DFT results

Calculations on Y3Rh2ZnIn3 (P-62m) with DFT (r2SCAN) yield a D<sub>calc</sub> of 7.612 g/cc, a mean distance to the closest neighbouring atom of 2.868 angstrom, a lattice parameter a of 7.707 angstrom, a length of lattice vector c of 3.742 angstrom and a ⟨d⟩ from the Zn site to its 9 NNs of 2.901 angstrom.
Calculations on InBAl<sub>2</sub>N<sub>4</sub> (#156) with DFT-PBEsol yield a D<sub>calc</sub> of 4.652 g/cc, a mean distance to the closest neighbouring atom of 1.797 angstrom, a lattice parameter a of 3.085 angstrom, a length of lattice vector c of 10.20 angstrom and a ⟨d⟩ from the B site to its 4 NNs of 1.764 angstrom.
Calculations on Au<sub>4</sub>AgPd (#12) with DFT (r2SCAN) yield a D<sub>calc</sub> of 16.28 g/cc, a mean distance to the closest neighbouring atom of 2.865 angstrom, a lattice parameter a of 4.993 angstrom, a lattice parameter b of 8.676 angstrom, a length of lattice vector c of 4.973 angstrom and an angle between the a and c axes of the conventional cell of 108.4 deg.
With DFT-PBEsol, we obtain for PtRh<sub>3</sub>Al (#44) a D<sub>calc</sub> of 12.74 g/cc, a mean distance to the closest neighbouring atom of 2.648 angstrom, a lattice parameter a of 2.738 angstrom, a lattice parameter b of 3.717 angstrom, a length of lattice vector c of 13.59 angstrom and a ⟨d⟩ from the Rh site to its 12 NNs of 2.689 angstrom.
With DFT (r2SCAN), we obtain for Ag3TlGa2S6 (I-4) a D<sub>calc</sub> of 5.199 g/cc, a mean distance to the closest neighbouring atom of 2.377 angstrom, a lattice parameter a of 5.806 angstrom, a length of lattice vector c of 32.59 angstrom and a ⟨d⟩ from the S site to its 4 NNs of 2.467 angstrom.
Calculations on SrPdO<sub>3</sub> (#194) with hybrid DFT (HSE06) yield a D<sub>calc</sub> of 5.936 g/cc, a mean distance to the closest neighbouring atom of 2.136 angstrom, a lattice parameter a of 5.464 angstrom, a length of lattice vector c of 5.237 angstrom and a ⟨d⟩ from the Pd site to its 6 NNs of 1.987 angstrom.
Calculations on FeNiF<sub>6</sub> (#148) with DFT (r2SCAN) yield a D<sub>calc</sub> of 4.089 g/cc, a mean distance to the closest neighbouring atom of 1.888 angstrom, a lattice parameter a of 4.947 angstrom, a length of lattice vector c of 13.14 angstrom and a ⟨d⟩ from the Ni site to its 6 NNs of 1.900 angstrom.
With DFT (r2SCAN), we obtain for KBaBi (#189) a D<sub>calc</sub> of 4.979 g/cc, a mean distance to the closest neighbouring atom of 3.586 angstrom, a lattice parameter a of 9.159 angstrom, a length of lattice vector c of 5.309 angstrom and a ⟨d⟩ from the Bi site to its 9 NNs of 3.679 angstrom.